First-principles data

- previously adsorbate-free (110) face of rutile-structure GeO₂ loaded with 5.6 HF per square nanometer, reaction HF(g) → HF(surface, split or whole), 1.07 nm² cell: r²SCAN+rVV10 (remark: not checked against measurements; sensitive to the slab's thickness) average ΔE of reaction over the coverage range from zero to the present coverage -1.68 eV, average ΔE of reaction over the coverage range from 3.7 per nm² to the present coverage -1.46 eV
- bare p(2×2)-reconstructed Si(100) with tilted dimers, reaction SiH2Cl2 → SiH2Cl* + Cl* (dissociative adsorption), 1.18 nm² cell: r²SCAN+rVV10 (remark: so low a frequency is only rough) lower bound on the magnitude of the TS imaginary frequency 49 cm-1
- bare Rh(111), reaction NH2* → NH* + H* (ligand's decomposition on a metal; following NH3 → NH2* + H), 0.99 nm² cell: transition-state theory on r²SCAN+rVV10 (remark: not checked against measurements; r2SCAN+rVV10's magnetism here may be an artefact) base-10 logarithm of the barrier-crossing rate constant in s⁻¹ at 100 °C 2.2, base-10 logarithm of the barrier-crossing rate constant in s⁻¹ at 200 °C 4.5, base-10 logarithm of the barrier-crossing rate constant in s⁻¹ at 300 °C 6.0, base-10 logarithm of the barrier-crossing rate constant in s⁻¹ at 400 °C 7.1
- diffusion of the Ti vacancy along the (113) twin boundary in C54 TiSi2, with a the shortest axis and c the longest: RPBE (remark: not checked against measurements) point-defect segregation energy from bulk TiSi₂ (negative if exothermic) -1.45 eV
- amorphous Si₂N₂O with NH₂, OH and NH surface densities of 1.7, 3.4 and 3.4 nm⁻², respectively, etch step (*NH)2(*O)Si(OH) + HF(g) + HF(g) → (*NH)2SiF(OH) + *OH + HF(g) (HF breaking the Si-O back bond, with a second HF as the proton's relay), at the Si that starts bonded to O at 1.62, O at 1.66, N at 1.70 and N at 1.73 Å, whose 1.66 Å bond breaks, 1.18 nm² cell: r²SCAN+rVV10 (remark: not checked against measurements; its edge-sharing tetrahedra may be unusually reactive; one patch of a glass that a learned potential made; one site of one small amorphous model; the surface is metastable, as it has a lower form) overall reaction energy (isolated reactants to isolated products) -0.79 eV, ΔE_rxn from isolated reactants to adsorbed products (before desorption) -1.17 eV, desorption energy of the gas-phase product 0.38 eV
- amorphous In-Zn oxide (In:Zn = 2:1), In atom (bonded to 5 O; to 6 O without the defect; 2.55 Å from the defect) at an O vacancy holding one H (charge -1; as H on metal; the missing O was bonded to 3 In and 1 Zn; nearest metals In at 1.9 Å, In at 2.1 Å, In at 2.6 Å, Zn at 2.7 Å and In at 2.9 Å): r²SCAN (remark: such values missed their lab check, which had only other elements; a learned potential made the glass; it may ionize in a larger cell; metals trap two of the electrons, and in HSE06 such forms are almost never as stable as charge +1) QCC C_Q for In-115 -204 MHz, η_Q 0.74
- amorphous InGaZnO₄ generated with a cooling rate of 270 K/ps, In atom (neighbours O at 2.12, 2.14, 2.16, 2.19, 2.27 and 2.34 Å; nearest metal Zn at 2.89 Å; 4.63 Å from the defect) at an O vacancy with one H 3.0 Å away (charge 0; as H on metal; the missing O was bonded to 1 In, 1 Ga and 1 Zn; the metals nearest to the vacant site are Zn at 1.7 Å, In at 2.1 Å, Ga at 2.5 Å, Zn at 3.2 Å and Zn at 3.5 Å): r²SCAN (remark: a learned potential made the glass; this form is never the stable one in HSE06) s-like net spin within the atom's PAW radius 0.002 electrons, p-electron spin moment of the atom within its PAW sphere 0.000 electrons, d spin density integrated over the atom's PAW sphere 0.000 electrons
- amorphous oxide with a metal composition of In:Ga:Zn = 2:1:2, In atom (bonded to 4 O; 3.61 Å from the defect) at an O vacancy with one H 2.1 Å away (charge -1; as H on metal; the missing O was bonded to 3 In and 1 Zn; the metals nearest to the vacant site are Zn at 1.7 Å, In at 1.7 Å, In at 2.1 Å, In at 2.6 Å and Zn at 3.6 Å): r²SCAN (remark: such values missed their lab check, which had only other elements; a learned potential made the glass; it may ionize in a larger cell; metals trap two of the electrons, and in HSE06 such forms are almost never as stable as charge +1) QCC C_Q for In-115 -279 MHz, η_Q 0.47
- F⁻-induced Si–Ge bond scission in the SiGe model cluster SiH₂(GeH₃)-GeH₃ in water, 2 further explicit waters, etchant at 1 mol/L, associative path: r²SCAN-D4/SMD//B3LYP-D4 (remark: this method missed its lab check) relative free energy of the product complex (PC) at 25 °C, with the sum of the isolated reactants set to zero -19.5 kJ mol⁻¹
- polar orthorhombic (Pca21) HfO2 with Gd on 6.25% of the cation sites and compensating vacancies on 1.56% of the O sites, (111) film at -3% biaxial strain, one quasi-random Hf30Gd2O63 cell, uniform polarization reversal with the polar and spacer layers swapping roles: r²SCAN (remark: not checked against measurements) energy of the switched state relative to the initial state, with the dopant sites unchanged 20.6 meV per formula unit, c-axis spontaneous polarization, half the polarization change on switching 52.3 μC/cm²
- H interstitial in amorphous In-Ga-Zn-O (In:Ga:Zn = 5:1:6), 162-atom sample no. 6: HISS (remark: a learned potential made the glass; the activation energy is too high, to judge by measurements) activation energy for long-range migration out of the deepest trap site, charge +1 1.05 eV
- Mo(N(CH₃)₂)4 adsorbed on Mo(321) at a precoverage of 5.4 Si per nm², 1.67 nm² cell: r²SCAN+rVV10//rev-vdW-DF2 (remark: the same calculation in rev-vdW-DF2 missed its lab check on clean surfaces; an adsorbed state may be short-lived; the clean surface was searched harder than the layer; it binds differently on the clean surface) change in adsorption energy relative to the clean surface (positive = weaker binding) 3.36 eV